Q: What does r2SCAN give for an O atom (bonded to 2 In and 1 Ga; to 2 In, 1 Ga and 1 Zn without the defect; 2.61 Å from the defect) at an O vacancy with one H 3.6 Å away (charge -1; as H on metal; the missing O was bonded to 2 In, 1 Ga and 1 Zn; the metals nearest to the vacant site are Zn at 1.8 Å, In at 1.8 Å, Zn at 2.5 Å, In at 2.7 Å and In at 3.5 Å) in a-In–Ga–Zn–O with cation ratio In:Ga:Zn = 4:1:1 (remark: such values missed their lab check; a learned potential made the glass; it may ionize in a larger cell; metals trap two of the electrons, and in HSE06 such forms are almost never as stable as charge +1)?
A: The quadrupole coupling C_Q of ¹⁷O is 4.85 MHz and the field-gradient asymmetry η is 0.74.

Task: estimate the LAK on r²SCAN geometries result for an O atom (bonded to 1 In, 1 Ga and 1 Zn; 2.77 Å from the defect) at an O vacancy (charge +2; the missing O was bonded to 1 In and 2 Ga; nearest metals Ga at 2.0 Å, In at 2.6 Å, Zn at 2.8 Å, Ga at 2.8 Å and Ga at 3.2 Å) in a-InGaZnO4 at a low density of 5.24 g/cm³ (remark: such values missed their lab check; a learned potential made the glass; includes a lasting rearrangement of the glass).
Answer: quadrupole coupling C_Q of ¹⁷O 4.80 MHz

Task: estimate the HSE06 on r²SCAN geometries result for an O atom (bonded to 1 In and 2 Ga; 3.05 Å from the defect) at an O vacancy (charge 0; the missing O was bonded to 3 Ga; nearest metals Ga at 1.5 Å, Ga at 1.6 Å, Ga at 2.1 Å, Ga at 3.3 Å and Ga at 3.4 Å) in amorphous In-Ga oxide (In:Ga = 1:5) (remark: such values missed their lab check; a learned potential made the glass; the sign means little, as η is near 1).
Answer: quadrupole coupling C_Q of ¹⁷O 3.79 MHz

Q: What does LAK on r²SCAN geometries give for an O atom (bonded to 1 In, 1 Ga and 1 Zn; 2.86 Å from the defect) at interstitial H (charge -1; as a hydroxyl; nearest metals Zn at 2.4 Å, In at 2.6 Å, Ga at 2.6 Å, Ga at 2.6 Å and Zn at 2.7 Å) in a-In–Ga–Zn–O with cation ratio In:Ga:Zn = 1:3:6 (remark: such values missed their lab check; a learned potential made the glass; metals trap two of the electrons, and in HSE06 such forms are almost never as stable as charge +1)?
A: The quadrupole coupling C_Q of ¹⁷O is 3.48 MHz.

Task: estimate the HSE06 on r²SCAN geometries result for an O atom (bonded to 2 Ga and 1 Zn at 1.84 to 1.96 Å) in a-In–Ga–Zn–O with cation ratio In:Ga:Zn = 1:4:1 (undefected host, quenched structure no. 7) (remark: such values missed their lab check; a learned potential made the glass; the sign means little, as η is near 1).
Answer: quadrupole coupling C_Q of ¹⁷O 3.62 MHz

Task: estimate the LAK on r²SCAN geometries result for an O atom (bonded to 2 In and 2 Zn; 3.26 Å from the defect) at an O vacancy (charge 0; the missing O was bonded to 1 In and 2 Zn; nearest metals In at 1.3 Å, Zn at 1.7 Å, Zn at 2.7 Å, Zn at 2.8 Å and Zn at 3.2 Å) in a-In–Ga–Zn–O with cation ratio In:Ga:Zn = 5:1:6 (remark: such values missed their lab check; a learned potential made the glass; includes a lasting rearrangement of the glass).
Answer: quadrupole coupling C_Q of ¹⁷O -3.20 MHz

Task: estimate the r2SCAN result for an O atom (bonded to 2 Ga and 1 Zn; to 1 In, 2 Ga and 1 Zn without the defect; 1.68 Å from the defect) at interstitial H (charge +1; as a hydroxyl; nearest metals Ga at 2.4 Å, Ga at 2.6 Å, Ga at 2.6 Å, In at 2.6 Å and In at 2.9 Å) in a-In–Ga–Zn–O with cation ratio In:Ga:Zn = 3:2:1 (remark: such values missed their lab check; a learned potential made the glass; the sign means little, as η is near 1).
Answer: quadrupole coupling C_Q of ¹⁷O -3.48 MHz and field-gradient asymmetry η 0.92

Q: What does r2SCAN give for an O atom (bonded to 1 In, 1 Ga and 2 Zn at 1.89 to 2.38 Å) in a-In–Ga–Zn–O with cation ratio In:Ga:Zn = 2:3:1 (undefected host, quenched structure no. 5) (remark: such values missed their lab check; a learned potential made the glass)?
A: The quadrupole coupling C_Q of ¹⁷O is 2.56 MHz and the field-gradient asymmetry η is 0.79.

Q: What does LAK on r²SCAN geometries give for an O atom (bonded to 2 In and 2 Zn; 3.32 Å from the defect) at an O vacancy (charge +2; the missing O was bonded to 1 In and 3 Zn; nearest metals Zn at 2.1 Å, Zn at 2.1 Å, In at 2.5 Å, Zn at 2.8 Å and In at 3.3 Å) in amorphous In-Zn-O with In:Zn = 1:3 (remark: such values missed their lab check; a learned potential made the glass)?
A: The quadrupole coupling C_Q of ¹⁷O is -2.42 MHz.

Q: What does HSE06 on r²SCAN geometries give for an O atom (bonded to 2 In and 1 Ga at 1.82 to 2.13 Å) in amorphous In-Ga-O with In:Ga = 3:1 (undefected host, quenched structure no. 8) (remark: such values missed their lab check; a learned potential made the glass)?
A: The quadrupole coupling C_Q of ¹⁷O is 5.80 MHz.

Task: estimate the r2SCAN result for an O atom (bonded to 1 In and 3 Zn; 2.76 Å from the defect) at two interstitial H from a split H2 (charge 0; as one H on metal and a hydroxyl; the metals nearest to either H are Zn at 1.6 Å, Zn at 2.4 Å, Zn at 2.5 Å, In at 2.6 Å and In at 2.7 Å) in amorphous In-Zn-O with In:Zn = 1:5 (remark: such values missed their lab check; a learned potential made the glass; includes a lasting rearrangement of the glass).
Answer: quadrupole coupling C_Q of ¹⁷O 2.52 MHz and field-gradient asymmetry η 0.64

Task: estimate the HSE06 on r²SCAN geometries result for an O atom (bonded to 3 Ga; 2.74 Å from the defect) at an O vacancy (charge +2; the missing O was bonded to 4 Ga; nearest metals Ga at 2.1 Å, Ga at 2.2 Å, Ga at 2.3 Å, Ga at 2.5 Å and Ga at 3.4 Å) in amorphous Ga2O3 (remark: such values missed their lab check; a learned potential made the glass).
Answer: quadrupole coupling C_Q of ¹⁷O 5.78 MHz

Task: estimate the HSE06 on r²SCAN geometries result for an O atom (bonded to 3 Ga; 2.90 Å from the defect) at an O vacancy (charge +2; the missing O was bonded to 3 Ga; nearest metals Ga at 1.9 Å, Ga at 2.6 Å, Ga at 2.8 Å, Ga at 3.0 Å and Ga at 3.0 Å) in amorphous Ga-Zn-O with Ga:Zn = 5:1 (remark: such values missed their lab check; a learned potential made the glass; includes a lasting rearrangement of the glass).
Answer: quadrupole coupling C_Q of ¹⁷O 6.06 MHz

Task: estimate the r2SCAN result for an O atom (bonded to 1 In and 3 Zn; 2.95 Å from the defect) at an O vacancy holding one H (charge -1; as H on metal; the missing O was bonded to 1 In and 2 Zn; nearest metals Zn at 1.7 Å, Zn at 1.9 Å, In at 2.1 Å, Zn at 3.3 Å and Zn at 3.5 Å) in amorphous In-Zn oxide (In:Zn = 1:1) (remark: such values missed their lab check; a learned potential made the glass; it may ionize in a larger cell; metals trap two of the electrons, and in HSE06 such forms are almost never as stable as charge +1).
Answer: quadrupole coupling C_Q of ¹⁷O -2.14 MHz and field-gradient asymmetry η 0.53

Q: What does HSE06 on r²SCAN geometries give for an O atom (bonded to 1 In and 2 Ga; 2.53 Å from the defect) at an O vacancy (charge +2; the missing O was bonded to 3 In and 1 Ga; nearest metals Ga at 1.8 Å, In at 2.1 Å, In at 2.1 Å, In at 2.6 Å and Ga at 3.8 Å) in amorphous In-Ga-O with In:Ga = 2:1 (remark: such values missed their lab check; a learned potential made the glass; includes a lasting rearrangement of the glass)?
A: The quadrupole coupling C_Q of ¹⁷O is 4.00 MHz.

Task: estimate the HSE06 on r²SCAN geometries result for an O atom (bonded to 2 In and 1 Ga; 2.74 Å from the defect) at an O vacancy (charge +2; the missing O was bonded to 1 In and 2 Ga; nearest metals Ga at 1.8 Å, Ga at 2.3 Å, In at 2.5 Å, In at 3.1 Å and In at 3.4 Å) in amorphous In-Ga-O with In:Ga = 1:1 (remark: such values missed their lab check; a learned potential made the glass).
Answer: quadrupole coupling C_Q of ¹⁷O 5.19 MHz

Task: estimate the LAK on r²SCAN geometries result for an O atom (bonded to 3 In and 1 Zn; 3.91 Å from the defect) at an O vacancy (charge +2; the missing O was bonded to 4 In; nearest metals In at 2.3 Å, In at 2.7 Å, In at 2.7 Å, In at 2.9 Å and In at 3.5 Å) in amorphous In-Zn-O with In:Zn = 5:1 (remark: such values missed their lab check; a learned potential made the glass; includes a lasting rearrangement of the glass).
Answer: quadrupole coupling C_Q of ¹⁷O 2.25 MHz

Q: What does HSE06 on r²SCAN geometries give for an O atom (bonded to 3 In and 1 Zn at 1.98 to 2.26 Å) in amorphous In-Zn-O with In:Zn = 2:1 (undefected host, quenched structure no. 3) (remark: such values missed their lab check; a learned potential made the glass)?
A: The quadrupole coupling C_Q of ¹⁷O is 1.91 MHz.

Q: What does LAK on r²SCAN geometries give for an O atom (bonded to 3 Ga; 3.14 Å from the defect) at an O vacancy (charge +2; the missing O was bonded to 3 Ga; nearest metals Ga at 2.2 Å, Ga at 2.6 Å, Ga at 2.6 Å, Ga at 3.1 Å and Ga at 3.2 Å) in amorphous In-Ga oxide (In:Ga = 1:2) (remark: such values missed their lab check; a learned potential made the glass; includes a lasting rearrangement of the glass)?
A: The quadrupole coupling C_Q of ¹⁷O is 4.94 MHz.

Task: estimate the r2SCAN result for an O atom (bonded to 2 In and 2 Ga; to 2 In and 1 Ga without the defect; 3.71 Å from the defect) at an O vacancy with one H 2.1 Å away (charge -1; as H on metal; the missing O was bonded to 1 In and 3 Zn; the metals nearest to the vacant site are Zn at 1.6 Å, Zn at 1.9 Å, In at 2.0 Å, Zn at 2.7 Å and Zn at 3.3 Å) in amorphous In-Ga-Zn oxide (In:Ga:Zn = 3:1:1) (remark: such values missed their lab check; a learned potential made the glass; it may ionize in a larger cell; metals trap two of the electrons, and in HSE06 such forms are almost never as stable as charge +1).
Answer: quadrupole coupling C_Q of ¹⁷O 2.15 MHz and field-gradient asymmetry η 0.73

Q: What does LAK on r²SCAN geometries give for an O atom (bonded to 4 In; to 3 In without the defect; 3.42 Å from the defect) at an O vacancy holding one H (charge -1; as H on metal; the missing O was bonded to 4 In; nearest metals In at 1.7 Å, In at 1.8 Å, In at 2.2 Å, In at 2.4 Å and Zn at 3.2 Å) in a-In–Ga–Zn–O with cation ratio In:Ga:Zn = 5:1:3 (remark: such values missed their lab check; a learned potential made the glass; it may ionize in a larger cell; metals trap two of the electrons, and in HSE06 such forms are almost never as stable as charge +1)?
A: The quadrupole coupling C_Q of ¹⁷O is 2.88 MHz.

Task: estimate the LAK on r²SCAN geometries result for an O atom (bonded to 2 Ga and 1 Zn; 3.84 Å from the defect) at an O vacancy (charge +2; the missing O was bonded to 3 Ga; nearest metals Ga at 2.3 Å, Ga at 2.4 Å, Ga at 2.7 Å, Zn at 2.9 Å and Ga at 3.1 Å) in amorphous Ga-Zn-O with Ga:Zn = 2:1 (remark: such values missed their lab check; a learned potential made the glass; includes a lasting rearrangement of the glass).
Answer: quadrupole coupling C_Q of ¹⁷O -4.69 MHz

Q: What does LAK on r²SCAN geometries give for an O atom (bonded to 2 In and 1 Zn; 1.86 Å from the defect) at interstitial H (charge +1; as a hydroxyl; nearest metals In at 2.5 Å, In at 2.5 Å, In at 2.7 Å, Zn at 3.0 Å and In at 3.3 Å) in amorphous In-Ga-Zn oxide (In:Ga:Zn = 2:1:2) (remark: such values missed their lab check; a learned potential made the glass)?
A: The quadrupole coupling C_Q of ¹⁷O is 3.72 MHz.

Q: What does HSE06 on r²SCAN geometries give for an O atom (bonded to 2 Ga and 1 Zn; to 2 Ga without the defect; 3.82 Å from the defect) at an O vacancy holding one H (charge -1; as H on metal; the missing O was bonded to 2 Ga and 1 Zn; nearest metals Ga at 1.8 Å, Ga at 1.8 Å, Zn at 2.4 Å, Zn at 3.0 Å and Zn at 3.3 Å) in amorphous Ga-Zn-O with Ga:Zn = 1:1 (remark: such values missed their lab check; a learned potential made the glass; metals trap two of the electrons)?
A: The quadrupole coupling C_Q of ¹⁷O is 5.45 MHz.

Q: What does HSE06 on r²SCAN geometries give for an O atom (bonded to 1 In, 1 Ga and 1 Zn; 2.66 Å from the defect) at interstitial H (charge -1; as H on metal; nearest metals Ga at 1.6 Å, In at 2.2 Å, Zn at 2.6 Å, Zn at 2.7 Å and Ga at 3.6 Å) in a-In–Ga–Zn–O with cation ratio In:Ga:Zn = 1:1:2 (remark: such values missed their lab check; a learned potential made the glass; usually not the lowest form at this charge; includes a lasting rearrangement of the glass)?
A: The quadrupole coupling C_Q of ¹⁷O is 4.48 MHz.

Task: estimate the r2SCAN result for an O atom (bonded to 2 In and 2 Zn; 2.68 Å from the defect) at an O vacancy with one H 3.3 Å away (charge -1; as H on metal; the missing O was bonded to 3 In and 1 Zn; the metals nearest to the vacant site are In at 1.7 Å, In at 2.1 Å, In at 2.5 Å, In at 2.7 Å and Zn at 3.7 Å) in a-In–Ga–Zn–O with cation ratio In:Ga:Zn = 3:1:2 (remark: such values missed their lab check; a learned potential made the glass; it may ionize in a larger cell; metals trap two of the electrons, and in HSE06 such forms are almost never as stable as charge +1).
Answer: quadrupole coupling C_Q of ¹⁷O -3.09 MHz and field-gradient asymmetry η 0.67

Q: What does r2SCAN give for an O atom (bonded to 2 Ga and 1 Zn at 1.79 to 2.02 Å) in amorphous In-Ga-Zn oxide (In:Ga:Zn = 1:2:1) (defect-free, quenched sample 8) (remark: such values missed their lab check; a learned potential made the glass)?
A: The quadrupole coupling C_Q of ¹⁷O is -5.13 MHz and the field-gradient asymmetry η is 0.67.

Task: estimate the r2SCAN result for an O atom (bonded to 3 In and 1 Zn at 2.10 to 2.26 Å) in a-In–Ga–Zn–O with cation ratio In:Ga:Zn = 2:1:3 (undefected host, quenched structure no. 5) (remark: such values missed their lab check; a learned potential made the glass).
Answer: quadrupole coupling C_Q of ¹⁷O 2.62 MHz and field-gradient asymmetry η 0.34

Q: What does LAK on r²SCAN geometries give for an O atom (bonded to 2 Ga and 1 Zn; 3.43 Å from the defect) at an O vacancy (charge +2; the missing O was bonded to 1 In, 1 Ga and 2 Zn; nearest metals Ga at 1.9 Å, Zn at 2.3 Å, Zn at 2.3 Å, In at 2.8 Å and Zn at 3.4 Å) in a-In–Ga–Zn–O with cation ratio In:Ga:Zn = 1:3:2 (remark: such values missed their lab check; a learned potential made the glass)?
A: The quadrupole coupling C_Q of ¹⁷O is 3.78 MHz.

Q: What does HSE06 on r²SCAN geometries give for an O atom (bonded to 3 In; 2.37 Å from the defect) at an O vacancy (charge +2; the missing O was bonded to 4 In; nearest metals In at 2.0 Å, In at 2.2 Å, In at 2.3 Å, In at 2.3 Å and Ga at 3.4 Å) in a-In–Ga–Zn–O with cation ratio In:Ga:Zn = 10:1:1 (remark: such values missed their lab check; a learned potential made the glass)?
A: The quadrupole coupling C_Q of ¹⁷O is 2.88 MHz.